Computed values

1. diamond cubic Si (Fd-3m), Au on Si's site next to interstitial vanadium (V, which isn't a vacancy), charge +1, spin 1/2, about C2v symmetry, nucleus: Si with 3 Si at 2.33 to 2.36 Å and 1 Au at 2.40 Å, 4.65 Å from the atom with the most spin, mean of 2 alike: HSE06 hybrid DFT (remark: the ground state is unsure; may be spin-contaminated; rough, as it's sensitive to the k-mesh; the isotropic part lacks core polarization) principal ²⁹Si hyperfine value (smallest in size) 63.9 MHz, principal ²⁹Si hyperfine value (middle in size) 66.2 MHz, principal ²⁹Si hyperfine value (largest in size) 132 MHz
2. HfSiO4 (I41/amd), (Al(Si)–B(Si)) defect complex, charge -1, spin 1/2, about Cs symmetry, nucleus: Si with 4 O at 1.63 to 1.64 Å, 4.15 Å from the atom with the most spin: HSE06 hybrid DFT (remark: the isotropic part lacks core polarization) principal ²⁹Si hyperfine value (smallest in size) 0.40 MHz, principal ²⁹Si hyperfine value (middle in size) 0.91 MHz, principal ²⁹Si hyperfine value (largest in size) 0.97 MHz